Crystal	Space group	Theory	Remark	Enthalpy of formation [eV per atom]
Ba5Zn4Ga	#123	vdW-DF3-opt2	doubtful: it includes the strain energy of another functional's geometry	-0.25